Formula	System	Theory	Remark	Areal density of contacts from the film's Hf to the electrode's O [per nm²]	Shortest length of contacts from the film's Hf to the electrode's O [Å]	Mean length of contacts from the film's Hf to the electrode's O [Å]	Areal density of contacts from the film's Hf to the electrode's Ru [per nm²]	Shortest length of contacts from the film's Hf to the electrode's Ru [Å]	Mean length of contacts from the film's Hf to the electrode's Ru [Å]
shorted capacitor of tetragonal (P42/nmc) Hf0.5Zr0.5O2 (100) between O-ended RuO2(100) electrodes	8 cation planes thick, ordered alloy, clamped to the polar phase's lattice, pseudocubic indices, fourfold axis in the plane along the polar phase's long axis, rutile RuO2 strained to fit the film, abrupt single-domain model, at the wider of its two interfaces	r²SCAN+rVV10	not checked against measurements; an electrode reconstructed; the film reconstructed here	5.0	2.09	2.18	8.8	2.87	3.42